DFT results

clean (2×2)-reconstructed GaN(000-1) with gallium adatoms, reaction SiH4(g) → SiH3* + H* (dissociative adsorption; SiH3 goes to the Ga adatom and H to the N rest atom) at an adatom and the nearest rest atom (bare Ga and bare N), 1.05 nm² surface cell by RPBE//r2SCAN+rVV10 (remark: r2SCAN+rVV10 missed its lab check on barriers; a lower path may exist) => surface reaction barrier from the adsorbed reactant, E_act 0.23 eV, E_TS relative to separated reactants 0.28 eV, barrier for the reverse reaction 2.89 eV, effective energy barrier (largest climb from any state to any later state on the path) 0.28 eV
SiOCH, modeled as methylated amorphous SiO2 with 2.8 Si-CH3 and 1.4 OH per nm², reaction O-H* + IMe → O* and (IMe·H)* (IMe = 1,3-dimethylimidazol-2-ylidene), 1.45 nm² supercell by r2SCAN+rVV10 (remark: this method missed its lab check on barriers; one patch of a glass that a learned potential made; the slab may have a lower form) => E_TS − E_IS, with the adsorbed state as initial state (IS) 0.00 eV, E_TS relative to the separated reactants -1.25 eV
a-Si3N4 slab terminated by NH2 (4.3 nm⁻²) and NH (4.3 nm⁻²), reaction AcOH → OAc* + H* (by O-H scission, opening one of the surface's Si-N bonds; AcOH = acetic acid), 1.16 nm² supercell by optB88-vdW//r2SCAN+rVV10 (remark: r2SCAN+rVV10 missed its lab check on barriers; its edge-sharing tetrahedra may be unusually reactive; one patch of a glass that a learned potential made; the slab has a lower form) => E_TS − E_IS, with the adsorbed state as initial state (IS) 0.49 eV, E_TS relative to the separated reactants -0.56 eV
H-covered 4H-SiC(000-1), reaction SiH3(g) + H* → SiH4(g) (abstraction by a radical) at a surface C atom, 0.98 nm² cell by HSE06-D3(BJ)//r2SCAN+rVV10 (remark: r2SCAN+rVV10 missed its lab check on barriers) => E(TS) − E(adsorbed reactants) 0.57 eV, TS energy relative to isolated reactants 0.31 eV, reverse activation energy relative to the adsorbed products 0.07 eV, overall E_a (max. rise from any state to a later state, incl. desorption) 0.74 eV
F-terminated Si(100)-(2×1) (one F per dimer atom), etch step (*Ge)(*Si)(*SiF)SiF + HF(g) → (*Si)(*SiF)SiF2 + *GeH (HF breaking the Si-Ge back bond; Ge in place of one of the site's Si neighbours), 1.18 nm² surface cell by HSE06-D3(BJ)//r2SCAN+rVV10 with a ωB97M-V cluster correction (remark: r2SCAN+rVV10 missed its lab check on barriers) => E(TS) − E(adsorbed reactants) 1.59 eV, TS energy relative to isolated reactants 1.26 eV, reverse activation barrier 1.83 eV
InF3(01-12), ligand transfer F* + BCl3 → Cl* + BFCl2, which hands Cl to a top In atom (originally bonded to 6 F; already with 1 Cl in place of as many F), 1.17 nm² surface cell by RPBE//r2SCAN+rVV10 (remark: r2SCAN+rVV10 missed its lab check on barriers) => forward activation barrier starting from the adsorbed reactant 1.26 eV, transition state energy with respect to the separated reactants 1.05 eV, reverse activation energy from the adsorbed products 1.93 eV, overall activation barrier including product desorption (maximum energy increase from any state to a subsequent one) 1.26 eV
amorphous HfO2 with 6.7 OH per nm², reaction SiH3Me → SiH2Me* + H* (SiH3Me = methylsilane), 1.19 nm² cell by rev-vdW-DF2//r2SCAN+rVV10 (remark: r2SCAN+rVV10 missed its lab check on barriers; one patch of a glass that a learned potential made) => E_TS − E_IS, with the adsorbed state as initial state (IS) 0.95 eV, E_TS relative to the separated reactants 0.46 eV
clean GaAs(110), reaction PH3(g) → PH2* + H* (dissociative adsorption; PH2 goes to the Ga atom and H to the As atom) at two top atoms that surface each other across a trough (bare Ga and bare As), 1.35 nm² cell by RPBE//r2SCAN+rVV10 (remark: r2SCAN+rVV10 missed its lab check on barriers) => surface reaction barrier from the adsorbed reactant, E_act 0.66 eV, E_TS relative to separated reactants 0.48 eV, barrier for the reverse reaction 0.17 eV
a-Al2O3 with 7.2 F/nm², ligand transfer F* + SiCl3(CH3) → Cl* + SiFCl2(CH3), which hands Cl to a top Al atom (originally bonded to 2 O and 2 F), 1.11 nm² surface cell by rev-vdW-DF2//r2SCAN+rVV10 (remark: r2SCAN+rVV10 missed its lab check on barriers; one patch of a glass that a learned potential made; the barrier may be largely the molecule's release from another site; the surface is metastable, as it has a lower form) => forward activation barrier starting from the adsorbed reactant 0.68 eV, transition state energy with respect to the separated reactants 0.07 eV, reverse activation energy from the adsorbed products 0.69 eV, overall activation barrier including product desorption (maximum energy increase from any state to a subsequent one) 0.68 eV
pristine (100) surface of TiN, reaction SiMe2(NMe2)2 → C6H17N2Si* + H* (by C-H scission, on the surface's metal atoms; SiMe2(NMe2)2 = bis(dimethylamino)dimethylsilane), 1.16 nm² supercell by r2SCAN+rVV10 (remark: this method missed its lab check on barriers) => E_TS − E_IS, with the adsorbed state as initial state (IS) 1.57 eV, E_TS relative to the separated reactants 0.14 eV
amorphous Al2SiO5 network, reaction Si-O + HF → Si-F + H-O of one molecule with one Si-O bond, for one representative 1.63 Å Si–O bond, attacked Si coordinated by 4 O, leaving O by 2 Si, Si–O–Si angle 170° by r2SCAN on r2SCAN+rVV10 geometries (remark: barely checked against measurements; a learned potential made the glass; other bonds change too; probably about 0.2 eV too low, to judge by coupled cluster on molecules; the search is unsure in glasses with a metal; the highest of 2 saddles; includes the molecule's move from another atom, where it may react more easily) => activation energy relative to the molecule's lowest-energy state next to the bond 1.32 eV
AlOF in amorphous form, ligand transfer F* + TiCl4 → Cl* + TiFCl3, which hands Cl to a top Al atom (originally bonded to 4 F and 2 O), 1.39 nm² surface cell by HSE06-D3(BJ)//r2SCAN+rVV10 (remark: r2SCAN+rVV10 missed its lab check on barriers; a higher saddle may lie on the way; a lower path may exist; one site of one small amorphous model; the barrier may be largely the molecule's release from another site; the starting site has a lower form) => forward activation barrier starting from the adsorbed reactant 1.74 eV, transition state energy with respect to the separated reactants 0.09 eV, reverse activation energy from the adsorbed products 0.74 eV
(001)-(2×1) surface of Si, clean away from the reaction site, reaction SiH3* → SiH2* + H* (decomposition of an adsorbed fragment; the group's H moves to a surface Si atom that is three or more bonds from its site, and its Si atom bonds to a surface Si atom that is two bonds from its site) at the two atoms of one dimer (Ge-SiH3 and Ge-H), 2.36 nm² surface cell by HSE06-D3(BJ)//r2SCAN+rVV10 (remark: r2SCAN+rVV10 missed its lab check on barriers; a bare dimer is flat rather than buckled in some state; a lower path may exist; a spin crossing wasn't calculated) => forward activation energy 0.97 eV, barrier for the reverse reaction 1.56 eV
amorphous Nb2O5, reaction Nb-O + H2O → Nb-OH + H-O of one molecule with one Nb-O bond, at the bond with the lowest transition state found by PBE0-D3(BJ) on r2SCAN+rVV10 geometries (remark: barely checked against measurements; a learned potential made the glass; probably about 0.2 eV too low, to judge by coupled cluster on molecules; the search is unsure in glasses with a metal; the molecule may have easier ways to react; the attacked bond doesn't fully break) => activation energy relative to the molecule's lowest-energy state next to the bond 0.76 eV
bare W(110), reaction C7H5O* + H2 → benzaldehyde + H* at a full inhibitor layer of benzaldehyde (bound by benzaldehyde → C7H5O* + ½ H2; 2.0 per nm²), 1.48 nm² cell by optB88-vdW//r2SCAN+rVV10 (remark: r2SCAN+rVV10 missed its lab check on layers' densities and losses; a lower path may exist) => E_TS − E_IS, with the adsorbed state as initial state (IS) 0.66 eV, E_TS relative to the separated reactants 0.66 eV, max ΔE‡ from a minimum on the path 0.90 eV
a-MoO3 with 4.1 OH/nm² (Mo native oxide model), reaction O-H* + MoO2Cl2 → O-MoO2Cl* + HCl at a full inhibitor layer of aniline (bound by aniline + OH* → C6H6N* + H2O; 2.7 per nm²), less one molecule per cell,, 1.46 nm² supercell by rev-vdW-DF2//r2SCAN+rVV10 (remark: not checked against measurements; a structure isn't fully relaxed; from a constrained structure, not a true saddle; one patch of a glass that a learned potential made) => E_TS − E_IS, with the adsorbed state as initial state (IS) 0.85 eV
clean ruthenium (0001) surface, reaction Ru(acac)2(CO)2 → Ru(acac)2(CO)* + CO* (Ru(acac)2(CO)2 = bis(acetylacetonato)dicarbonylruthenium), 1.57 nm² supercell by optB88-vdW//r2SCAN+rVV10 (remark: r2SCAN+rVV10 missed its lab check on barriers; the adsorbed molecule has a nearly broken bond) => E_TS − E_IS, with the adsorbed state as initial state (IS) 0.51 eV
clean molybdenum (110) surface, reaction OctPO3H2 → C8H18O3P* + H* (by O-H scission; OctPO3H2 = octylphosphonic acid), 1.54 nm² supercell by optB88-vdW//r2SCAN+rVV10 (remark: r2SCAN+rVV10 missed its lab check on barriers; crowded by its periodic images) => E_TS − E_IS, with the adsorbed state as initial state (IS) 0.16 eV, E_TS relative to the separated reactants -2.13 eV
SiN:H (amorphous, H content 20 at.%, model Si44N62H26), reaction Si-N + NH3 → Si-NH2 + H-N of one molecule with one Si-N bond, bond with min. E_TS among those tested by r2SCAN+rVV10 (remark: barely checked against measurements; the glass is a bond-switching model; probably about 0.2 eV too low, to judge by coupled cluster on molecules) => activation energy relative to the molecule's lowest-energy state next to the bond 0.67 eV
bare Co(0001), reaction SiMe3* → SiMe2* + Me* (further dissociation; following SiMe3(NMe2) → SiMe3* + NMe2*; the grafted Si is bonded to three Co of the surface), 0.84 nm² cell by RPBE//r2SCAN+rVV10 (remark: not checked against measurements) => forward activation energy 0.56 eV, barrier for the reverse reaction 0.22 eV
H/Ge(001)-(2×1), H-covered everywhere but the reaction site, reaction BH3(g) → BH2* + H* (dissociative adsorption) at the two atoms of one dimer (bare Ge and bare Ge), 2.56 nm² surface cell by RPBE//r2SCAN+rVV10 (remark: r2SCAN+rVV10 missed its lab check on barriers) => surface reaction barrier from the adsorbed reactant, E_act 0.12 eV, E_TS relative to separated reactants -0.82 eV